At the r2SCAN meta-GGA level, LuCuSi [P63mc] shows a density of electronic states g(E) within roughly 0.2 eV on either side of the Fermi level of 0.188 states/eV per atom. At the HSE06 hybrid DFT level, ZnHg2SSe2 [Cmc21] (on the lattice of CdHg2SSe2) shows a calculated energy gap of 0.59 eV. According to r2SCAN+D3(BJ)-ATM, SrSbO2Cl [Cmcm, orthorhombic] has a mean electronic dielectric constant ε_∞ of 3.857 and a n_avg (long-wavelength limit, mean over directions) of 1.964. At the r2SCAN meta-GGA level, K2Cs2OI2 [I4/mmm, tetragonal] shows an a of 5.497 angstrom, a c-axis length of 18.76 angstrom, a D_calc of 3.596 g/cc, a mean distance to the closest neighbouring atom of 3.023 angstrom and an average distance between K and its 2 nearest neighbours of 2.749 angstrom.